Simulation summary

compound & theory & Zr-Cl distance in the transition state (breaking bond) [Å] & Cl-Si distance in the transition state (forming bond) [Å] & magnitude of the transition state's imaginary frequency (rigid slab) [cm-1] & net Bader charge on the adsorbate in the transition state [e] & zero-point correction to the forward barrier [eV] \\
\hline
reaction ZrCpCl3* + SiH3* → ZrCpCl2* + SiH3Cl* on Si-terminated ZrSi2(021) (axes c < a < b) & rev-vdW-DF2 & 2.83 & 2.38 & 39 & -0.27 & -0.03 \\